Computed values

Within PET-MAD-S 1.6+D3(BJ) (machine-learned potential), rhombohedral PdSrCl₆ [R3̄, No. 148] (remark: without LO-TO splitting) is found to have a highest zone-center phonon of 337 cm-1.

Within HSE03, Heusler AlCo₂Nb (remark: without LO-TO splitting) is found to have a highest zone-center phonon of 313 cm-1.

Within HISS, Ba2IrZnN [P4/mmm] (remark: without LO-TO splitting) is found to have a highest zone-center phonon of 813 cm-1.

Within DFT (PBEsol), orthorhombic PtV₂ [Fmmm, No. 69] (remark: without LO-TO splitting) is found to have a highest zone-center phonon of 299 cm-1.

cubic BiCdLi [F4̄3m, No. 216] was studied in DFT (PBEsol) (remark: without LO-TO splitting), where its highest zone-center phonon equals 219 cm-1.

tetragonal CuTaGe [P4/nmm, No. 129] was studied in SevenNet-l3i5 (machine-learned potential) (remark: without LO-TO splitting), where its highest zone-center phonon equals 260 cm-1.

monoclinic InK₂Cl₅ [C2, No. 5] (on the lattice of K2InBr5) was studied in CAM-B3LYP+SOC (remark: without LO-TO splitting), where its highest zone-center phonon equals 293 cm-1.

tetragonal AgNa₂AsTe₄ [I4̄, No. 82] was studied in r2SCAN+D3(BJ) (remark: without LO-TO splitting), where its highest zone-center phonon equals 223 cm-1.

Ar [Pm-3n] (at 3 GPa) was studied in HSE06+D3 (remark: without LO-TO splitting), where its highest zone-center phonon equals 191 cm-1.

Within PET-OMat-S (machine-learned potential), orthorhombic GaCr [Cmcm, No. 63] (remark: doubtful: it relaxed to a cell whose proportions differ from the given one's by over 8%; without LO-TO splitting) is found to have a highest zone-center phonon of 276 cm-1.

Within HSE06 hybrid DFT, tetragonal Al₃Co₄Mo [P4/mmm, No. 123] (remark: without LO-TO splitting) is found to have a highest zone-center phonon of 361 cm-1.

Within HSE06 hybrid DFT, Co2Zn2Ge [P-3m1] (-0.8% uniaxial strain along [11-20]) (remark: without LO-TO splitting) is found to have a highest zone-center phonon of 296 cm-1.